DFT results

At the r2SCAN+rVV10 level, bis(cyclopentadienyl)dimethylhafnium adsorbed on a full inhibitor layer of bis(dimethylamino)dimethylsilane (bound by SiMe2(NMe2)2 + H* → SiC4H12N* + C2H7N; 1.7 per nm²) on amorphous HfO$_2$ film surface with an areal OH density of 6.7/nm² (1.19 nm² cell) (remark: one patch of a glass that a learned potential made) shows a closest approach of the molecule's C to any inhibitor H atom of 2.55 angstrom, a height of the precursor's Hf relative to the undisturbed layer's topmost non-H atom of 1.4 angstrom and a Bader net charge of the adsorbate of 0.00 e.
According to r2SCAN+rVV10, the reaction P=O + H2O → P(OH)-OH of one molecule with one P=O bond in BPSG (Si$_{28}$B$_6$P$_4$O$_{75}$ model, Si:B:P = 14:3:2) (at one 1.45 Å bond picked as typical, with the attacked P bonded to O at 1.45, O at 1.56, O at 1.57 and O at 1.61 Å, and the double bond's O to 1 P, before the molecule comes) (remark: the glass is a bond-switching model) has an atoms-in-molecules (AIM) charge on the P undergoing attack of 3.75 e and a Bader atomic charge of O in the double bond of -1.45 e.
At the PBEsol (partly with r2SCAN force constants) + T-matrix and Boltzmann transport level, a vacancy on Zr's site in monoclinic ZrO2 (P21/c) (charge -4, no free-carrier scattering, averaged over directions) (remark: the same calculation in r2SCAN missed its lab check on dopants that give free carriers; the defect's scattering is probably a little low; the change in the bonds probably reaches beyond the atoms calculated; the host's anharmonic force constants fit less well than usual; a lower structure may have been missed; this charge state may not be the stable one) shows a critical defect concentration for a 10% drop in κ$_L$ at room temperature of 1.6e+19 cm^-3 and a critical defect concentration for a 50% drop in κ$_L$ at room temperature of 2.4e+20 cm^-3.
At the harmonic transition-state theory on r2SCAN+rVV10//rev-vdW-DF2 level, the reaction Rh(C2H4)2(acac)* → Rh(C2H4)2* + acac* on Rh(211) precovered with 11.2 B per nm² (1.78 nm² cell, acac: acetylacetonate) (remark: the same calculation in rev-vdW-DF2 missed its lab check on clean surfaces' barriers; DFT didn't follow the whole path; the slab's lower magnetic state isn't used; may be too fast, as any rise to the separated fragments isn't counted) shows a log₁₀ of the forward rate constant k$_f$ (s⁻¹) at 200 °C of 6.8, a log₁₀ of the forward rate constant k$_f$ (s⁻¹) at 300 °C of 8.0, a log₁₀ of the forward rate constant k$_f$ (s⁻¹) at 400 °C of 8.8 and a log10 of the reactive sticking coefficient at 300 °C of 0.0.
According to DFT (r2SCAN), hydrogen interstitial (H_i) in a-In-Ga-Zn-O with In:Ga:Zn = 2:1:2 (charge -1, with H bonded to In at 1.83 Å, In at 2.03 Å, and 2.48 Å from the nearest O) (remark: a learned potential made the glass; this method's wavenumbers just missed their lab check) has a highest harmonic vibrational frequency of H of 1427 cm^-1 and a QTAIM charge of H of -0.43 e.
According to HSE06-D3//r2SCAN+rVV10, SiH(NMe2)3 adsorbed on Ge(100)-(2×1), with one Cl on each dimer atom (coverage 0.78 per nm², intact) (remark: not checked against measurements; the gap nearly closes, so it's sensitive to the cell and method) has an adsorption energy E$_{ads}$ (negative = exothermic) of -0.52 eV.
According to harmonic transition-state theory on r2SCAN+rVV10//rev-vdW-DF2, the reaction Ru(CO)* → Ru* + CO* on Ru(0001) precovered with 9.8 CO per nm² (1.02 nm² cell) (remark: the same calculation in rev-vdW-DF2 missed its lab check on clean surfaces' barriers; an adsorbed state may be short-lived; only an estimate, as no saddle converged; may be too fast, as any rise to the separated fragments isn't counted) has a log₁₀ of the forward rate constant k$_f$ (s⁻¹) at 200 °C of 10.9, a log₁₀ of the forward rate constant k$_f$ (s⁻¹) at 300 °C of 11.2 and a log₁₀ of the forward rate constant k$_f$ (s⁻¹) at 400 °C of 11.5.
According to ωB97M-V//ωB97X-D3(BJ), the reaction Mo(CO)(N$_2$)⁺(g) → Mo(CO)⁺(g) + N$_2$(g) (remark: not checked against measurements) has a 0 K dissociation energy of 0.75 eV.
According to DFT (r2SCAN), the [010](301) symmetrical tilt boundary in rutile-type TiO$_2$ (remark: not checked against measurements) has a W$_{sep}$ (perfect crystal, cleaved on the boundary planes) of 2.32 J/m².
At the a collision-limit estimate on PBE0-D3(BJ) level, the gas-phase reaction NbF5(NCMe) → NbF5 + MeCN (NCMe: acetonitrile) (remark: not checked against measurements) shows a maximum possible log10 k∞ at 200 °C, k∞ in s⁻¹ of 9.2, a maximum possible log10 k∞ at 300 °C, k∞ in s⁻¹ of 10.6 and a maximum possible log10 k∞ at 400 °C, k∞ in s⁻¹ of 11.7.
At the r2SCAN+rVV10 level, wurtzite-type ZnO with calcium substituted on 33.3% of the cation sites (stress-free, one quasi-random Zn32Ca16O48 cell, uniform polarization reversal through the layered hexagonal structure) (remark: this method missed its lab check; real films switch at far lower fields) shows a homogeneous-switching coercive field from the path's steepest slope, forward of 9.0 MV/cm and an intrinsic coercive field from the maximum slope of the switching path, backward of 9.2 MV/cm.
At the CCSD(T)//ωB97X-D3(BJ) level, the gas-phase dissociation InMe(OiPr) → InMe + OiPr (remark: not checked against measurements) shows a bond dissociation energy at 0 K of 1.97 eV.